Computed values

formula & symmetry & case & method & remark & result \\
\hline
VSi & Fm$\bar{3}$m & NM calculation & r2SCAN meta-GGA & - & crystal density 4.55 g/cm³; atomisation energy per atom 4.63 eV per atom; N(E$_{F}$) 0.925 per eV per atom \\
BaAg$_{2}$F$_{4}$ & Pnma & - & HSE06 hybrid DFT & - & calculated electronic band gap 3.19 eV \\
aeschynite-type calcium metatantalate & - & - & HSE06 with spin-orbit coupling where it matters, over all directions & - & average electron effective mass 1.59 m₀ \\
MgMnTe$_{2}$ & R3m & - & r2SCAN+rVV10 & - & crystal density 4.31 g/cm³; decomposition energy ΔE$_{d}$ (compound minus competing phases) 23 meV/atom; atomisation energy per atom 3.35 eV per atom \\
V5Si3B & P63/mcm & (11-20) surface & r2SCAN meta-GGA & - & surface energy σ 2.63 J/m2 \\
BiSbTe2S & R3m & - & HSE06+D3 & - & V/N 28.6 Å3/atom \\
Ca3TlN & Pm-3m & - & r2SCAN+rVV10 & - & V/N 23.5 Å3/atom \\
TmWC$_{2}$ & Pnma & (101) facet & r2SCAN meta-GGA & - & surface energy σ 2.15 J/m2 \\
Bi2MoO6 & Pca21 & Sb on Mo's site & the study of a defect (r2SCAN, against HSE06's band edges, with one trapped carrier's self-interaction removed) & - & energy of formation of the defect with the Fermi energy at the gap centre, in the growth limit that favours it 0.84 eV \\
scheelite-type lead molybdate & - & - & HSE06 hybrid DFT & - & calculated electronic band gap 3.99 eV \\
Sc$_{2}$Pt$_{3}$Si$_{5}$ & Ibam & - & r2SCAN meta-GGA & - & E$_{f}$ -0.87 eV per atom \\
La$_{5}$Sn$_{2}$Te$_{2}$ & Cmce & (100) facet & r2SCAN meta-GGA & on (100), with the saddle 0.47 eV below the gas & activation barrier E$_{a}$ for dissociative adsorption of H$_{2}$O(g) calculated with the r2SCAN functional 0.00 eV \\
Ba$_{4}$AgGa$_{5}$Se$_{12}$ & P$\bar{4}$ & - & HSE06 hybrid DFT & - & net magnetization 0.00 μB per atom \\
AgAsSe & Pnma & - & HSE06 with spin-orbit coupling & - & SOC-induced band gap narrowing (HSE06) 0.05 eV \\
Y$_{24}$Cu$_{7}$FeO$_{48}$ & P$\bar{1}$ & - & r2SCAN+U & - & crystal density 5.48 g/cm³; decomposition energy ΔE$_{d}$ (compound minus competing phases) 40 meV/atom \\
PtCd$_{2}$In & P4$_{2}$/mnm & - & r2SCAN+rVV10 & - & E$_{f}$ -0.31 eV per atom \\